cubic cobalt monosilicide (P2₁3), Iᵢ diffusion, I substituting for Si and displacing it when at rest, top saddle along the 3D diffusion path, I bonded to 4 Co and 2 Si, host Co/Si shifted off ideal lattice positions; r2SCAN meta-GGA; I vibrational energy ħω (lowest of three modes, frozen host lattice) 25 meV; second-lowest of the three local vibrational mode energies of I (host atoms fixed) 30 meV; highest vibrational mode energy ħω of I (host atoms fixed) 33 meV
bare Mo(110), band of the antisymmetric deformation of CH3 bonded to Al and Mo (the higher in wavenumber of 2 such; one mode per cell) at the reacting site after the step AlHMe2 → AlMe2* + H*, 1.1 nm² cell; r²SCAN+rVV10 (remark: not checked against measurements; the product may have lower forms); surface-normal component of the infrared intensity per cell 2.1 km/mol
amorphous SiO₂ surface carrying 4.1 × 10¹⁴ OH/cm², band of the Si-O stretch of OH bonded to Si (mixed with the bend of OH bonded to Si; the 3rd highest in wavenumber of 3 such; one mode per cell) at the reacting site after the step O-H* + O-Ru(C5H5)* → (O)2Ru* + CpH (earlier: RuCp2 binds at O-H and loses Cp as CpH), in-plane cell area of 1.5 nm²; r²SCAN+rVV10 (remark: such values missed their lab check in r2SCAN+rVV10; one small patch, and a learned potential made the glass; the product may have lower forms); harmonic wavenumber 888 cm⁻¹
gallium mononitride, Li_Ga–S_N center, total magnetic moment 1 μB for q = 0 and 0 μB for q = -1; DD-r²SCAN; configuration-coordinate difference ΔQ between the q = 0 and q = -1 equilibrium geometries 1.83 amu^½ Å; ΔR_max between charge states 0 and -1 0.16 angstrom
gas-phase reaction Pt(NH₂)₂F₄ + NH₃ → Pt(NH₂)₃F₃ + HF; ωB97X-D3(BJ); length of the reacting H–N bond in the second reactant 1.01 angstrom; Mayer bond order of the reacting H-N bond in the second reactant 1.00
gaseous Ir(SiHCl2)Cl2; r²SCAN-D4//ωB97X-D3(BJ) (remark: the singlet is spin-contaminated, so the true gap may be twice this; strong spin-orbit coupling is left out); singlet–triplet gap (E_S − E_T) 20.7 kJ mol⁻¹
Y₂O₃ (amorphous), reaction Y-O + NH3 → Y-NH2 + H-O of one molecule with one Y-O bond, at one 2.12 Å bond picked for a low transition state, with the attacked Y bonded to 5 O, and the leaving O to 4 Y at angles of 96°, 98° and 160° to the bond, before the molecule comes; r²SCAN+rVV10 (remark: a learned potential made the glass); net charge on the attacked Y by Bader partitioning 2.16 e; q_Bader(leaving O) -1.45 e
amorphous Ru30W45C25, melt-quenched, atoms at rest; PBEsol + Kubo-Greenwood (remark: the same calculation in r2SCAN missed its lab check on glasses; a learned potential made the glass); ρ_0 151 micro-ohm cm
amorphous In-Zn oxide (In:Zn = 5:1), In atom (with a share of the trapped electrons; neighbours O at 2.09, 2.11 and 2.15 Å; nearest metal In at 2.78 Å; 4.36 Å from the defect) at interstitial H (charge -1; as a hydroxyl; nearest metals Zn at 2.2 Å, In at 2.3 Å, In at 2.6 Å, In at 2.8 Å and In at 3.4 Å); LAK ΔSCF on r²SCAN geometries (remark: not checked against measurements; a learned potential made the glass; it may ionize in a larger cell; metals trap two of the electrons, and in HSE06 such forms are almost never as stable as charge +1; without the cell's charged background, about 0.2 eV higher per unit of positive charge); core-electron binding energy shift ΔCEBE of In 3d from the In mean in the defect-free film -0.56 eV
cubic rhodium aluminide (Pm3̄m), Ag_Al defect, chemical potentials bounded by the elemental phases or spontaneous vacancy formation, competing compounds not considered; optB86b-vdW on r²SCAN geometries (remark: not checked against measurements); heat of solution of bulk silver at the Rh-rich limit 0.16 eV; heat of solution of bulk silver at the Al-rich limit 1.89 eV
reaction IrCp(CO)2* + H* → Ir(CO)2* + CpH* on Ir(211) precovered with 5.5 H per nm², in-plane cell area 1.82 nm²; rev-vdW-DF2 (remark: this method missed its lab check on clean surfaces' barriers; the clean surface's value is doubtful; the barrier may be too low, as DFT didn't follow the whole path; only an estimate, as no saddle converged; the clean surface's cell may differ in width); change in transition-state energy from the clean surface, with both energies relative to the gas 1.67 eV
amorphous ternary oxide containing indium and gallium in a mole ratio of 2 to 1, In atom (bonded to 6 O; 2.73 Å from the defect) at interstitial H (charge +1; as a hydroxyl; nearest metals In at 2.6 Å, Ga at 2.6 Å, In at 2.7 Å, In at 2.8 Å and In at 3.5 Å); HSE06 on r²SCAN geometries (remark: such values missed their lab check, which had only other elements; a learned potential made the glass); quadrupole coupling constant C_Q of ¹¹⁵In 296 MHz
O₂ adsorbed on the (101̄5) face of ruthenium with an existing adlayer of 1.8 acac/nm², 1.69 nm² cell, acac: acetylacetonate; r²SCAN+rVV10//rev-vdW-DF2 (remark: the same calculation in rev-vdW-DF2 missed its lab check on clean surfaces; an adsorbed state may be short-lived; only a state on top of the layer, and a chemisorbed one may have been missed; it may split as it lands); adsorption energy E_ads (negative = bound) -0.15 eV
gas-phase reaction TiI₄ + PH₃ → Ti(PH₂)I₃ + HI; ωB97M-V//ωB97X-D3(BJ) (remark: this method missed its lab check on activation energies); H(TS) − H(separated reactants) at 298 K on the singlet (S = 0) surface 145.7 kJ mol⁻¹
the reaction CH3N(C)CH2CNC* → CH3N(C)CHCNC* + H* on Co(0001); optB88-vdW//rev-vdW-DF2 (remark: not checked against measurements); ΔE_rxn (species adsorbed separately) -0.18 eV
Si₀.₅Ge₀.₅(100)-(2×1):Cl with one Cl per dimer atom, Al atom (in C2H6Al; bonded to 2 C, and to 2 Cl of the surface) of reacted AlMe3 (split into C2H6AlCl (with Cl from the slab, on Cl) and CH3 (on Si)), adsorption density 0.82 nm⁻²; HSE06 ΔSCF on r²SCAN+rVV10 geometries (remark: its lab check passed, but had no case like this; one random arrangement of the alloy; its calibration, in a metal, may not carry over; other products may be lower); Al 2p3/2 binding energy (referenced to the vacuum level of the adsorbate-free surface, calibrated to one measured line) 78.92 eV